{"formula": "rhombohedral ZrCoAs", "sg": "R3m, rhombohedral", "xc": "r²SCAN", "crystal density [g/cc]": 7.92, "decomposition energy (negative if stable) [meV/atom]": 87, "atomization energy per atom [eV per atom]": 5.23, "total density of states (TDOS) at EF [per eV per atom]": 0.03}
{"formula": "orthorhombic PbCrS2Cl", "sg": "Pnma, orthorhombic", "xc": "GGA-PBE", "crystal density [g/cc]": 5.36, "decomposition energy (negative if stable) [meV/atom]": 110, "atomization energy per atom [eV per atom]": 3.65}
{"formula": "CsMo3S6", "sg": "P-62m", "xc": "r²SCAN+rVV10", "crystal density [g/cc]": 4.26, "atomization energy per atom [eV per atom]": 4.74, "total density of states (TDOS) at EF [per eV per atom]": 0.53}
{"formula": "ullmannite-type IrSbSe", "sg": "P213", "xc": "r²SCAN+rVV10", "crystal density [g/cc]": 10.92, "decomposition energy (negative if stable) [meV/atom]": -128, "atomization energy per atom [eV per atom]": 4.92, "measured": "density 11.04 g/cm³ (pyrite type, 298 K, ordered, X-ray density)"}
{"formula": "cubic VFe2Ni", "sg": "F-43m, cubic", "xc": "r²SCAN", "crystal density [g/cc]": 7.73, "decomposition energy (negative if stable) [meV/atom]": 142, "atomization energy per atom [eV per atom]": 4.67, "total density of states (TDOS) at EF [per eV per atom]": 1.06}
{"formula": "orthorhombic Cs2ZrBi2", "sg": "Ibam, orthorhombic", "xc": "GGA-PBE", "crystal density [g/cc]": 5.04, "decomposition energy (negative if stable) [meV/atom]": 1, "atomization energy per atom [eV per atom]": 2.92}
{"formula": "HoO(OH)", "sg": "Pmn21", "xc": "r²SCAN+rVV10", "crystal density [g/cc]": 7.31, "decomposition energy (negative if stable) [meV/atom]": 47}
{"formula": "ReMnAl4", "sg": "P4/mmm", "xc": "r²SCAN", "crystal density [g/cc]": 6.71, "decomposition energy (negative if stable) [meV/atom]": 107, "atomization energy per atom [eV per atom]": 4.44, "total density of states (TDOS) at EF [per eV per atom]": 0.48}
{"formula": "La2CdSb4", "sg": "P-4m2", "xc": "r²SCAN", "crystal density [g/cc]": 6.77, "atomization energy per atom [eV per atom]": 3.66, "total density of states (TDOS) at EF [per eV per atom]": 0.27}
{"formula": "LiTaTeO6", "sg": "R3", "xc": "r²SCAN", "crystal density [g/cc]": 6.71, "decomposition energy (negative if stable) [meV/atom]": -22, "atomization energy per atom [eV per atom]": 5.29}
{"formula": "spinel Ni2CoS4", "xc": "GGA-PBE", "crystal density [g/cc]": 4.89, "decomposition energy (negative if stable) [meV/atom]": 51, "atomization energy per atom [eV per atom]": 4.22, "total density of states (TDOS) at EF [per eV per atom]": 0.49}
{"formula": "rhombohedral CsAu(CN)2", "sg": "R-3m, rhombohedral", "xc": "r²SCAN+rVV10", "crystal density [g/cc]": 4.48, "decomposition energy (negative if stable) [meV/atom]": 163, "atomization energy per atom [eV per atom]": 5.04}
{"formula": "cubic RbBaAlF6", "sg": "F-43m, cubic", "xc": "r²SCAN+rVV10", "crystal density [g/cc]": 4.56, "decomposition energy (negative if stable) [meV/atom]": 11, "atomization energy per atom [eV per atom]": 5.24}
{"formula": "tetragonal Mn4Fe2GaGe", "sg": "P-4m2, tetragonal", "xc": "r²SCAN", "crystal density [g/cc]": 7.62, "atomization energy per atom [eV per atom]": 3.74, "total density of states (TDOS) at EF [per eV per atom]": 0.393}
{"formula": "tetragonal Hf3Ir2", "sg": "P4/mbm, tetragonal", "xc": "GGA-PBE", "crystal density [g/cc]": 15.86, "decomposition energy (negative if stable) [meV/atom]": 122, "atomization energy per atom [eV per atom]": 7.47, "total density of states (TDOS) at EF [per eV per atom]": 1.14}
{"formula": "Sr2RhSi3", "sg": "Fmmm", "xc": "r²SCAN", "crystal density [g/cc]": 4.35, "atomization energy per atom [eV per atom]": 4.48, "total density of states (TDOS) at EF [per eV per atom]": 0.51}